Ag2CrBr6 (space group R-3, no. 148) by MGGAC -> net magnetization 0.22 μB per atom
ordered In0.2Al0.8P0.2Sb0.8(100) slab (space group I-4, no. 82), 9.6 Å film by WC (remark: doubtful: it includes the strain energy of another functional's geometry) -> surface energy 0.92 J/m²
ordered Zn0.2Cd0.8Se0.8S0.2 (space group I-4, no. 82) by hybrid DFT (HSE06) -> median energy of optical excitations 6.355 eV, energy of mixing ΔE_mix (reference states: ZnCd4Se5 and ZnCd4S5, both in space group I-4) 2.307 meV atom⁻¹
Ta2Co3Si (space group P63/mmc), (10-10) surface, 4.2 Å film by DFT (r2SCAN) -> surface energy 3.26 J/m²
RbCrVCl6, (11-20)-oriented film, about 9 Å thick, with I for the outermost Cl by DFT (PBEsol) -> E_vac − E_F 5.02 eV
ordered Sn0.2Ge0.8S0.4Te0.6 (space group Cm, no. 8) by MS0 -> calculated largest eigenvalue gap in the neighborhood of the Fermi level 0.394 eV, calculated HOMO-LUMO gap 0.394 eV
Cu2AgSn3Sb3 (space group R3) by rVV10 (remark: doubtful) -> incompressibility 22 GPa
Y2ScHf3Ir6 (space group Immm, no. 71) by HSE12s -> density of states within about 0.4 eV of the Fermi energy 0.372 states/eV per atom, energy of mixing ΔE_mix (reference states: ScHfIr2 and YHfIr2, both in space group I4/mmm) 1.913 meV atom⁻¹
La2Rh3Ge(10-10) slab (space group P63/mmc, no. 194), 14.6 Å film by DFT (r2SCAN) -> density of states within about 0.2 eV of the Fermi energy 0.637 states/eV per atom
CoNi2Zn(100) slab (space group I4/mmm, no. 139), 7.1 Å film by HSE12 (remark: doubtful: the cells may be in different spin or electronic states, so their differences needn't come from the stated change) -> E_vac − E_F 4.24 eV
RuPtNi2Al2 (space group P4mm) by r²SCAN+rVV10 -> enthalpy of formation -0.42 eV per atom
Si, substitutional Cd (Cd_Si), 1 in 54 by DFT (r2SCAN) (remark: doubtful) -> ΔE_sub 2.32 eV
Li10CuAgO8 (space group C2/m, no. 12) by WC -> effective mass of electrons 1.16 m0
ordered BaZr0.5Ti0.5O3 (space group Fm-3m, no. 225), neutral Ti interstitial (Ti_i), 30-atom cell, from the pure elements by hybrid DFT (HSE06) (remark: doubtful: it includes the strain energy of another functional's geometry) -> formation energy 4.91 eV
ScAu5 (space group C2/m), (010) surface, 8.1 Å film by hybrid DFT (HSE06) (remark: doubtful: it includes the strain energy of another functional's geometry) -> surface energy 1.17 J/m²
TiCu2Al4(11-20) slab (space group R3m, no. 160), 7.0 Å film by rev-vdW-DF2 (remark: doubtful: it includes the strain energy of another functional's geometry) -> surface energy 1.34 J/m²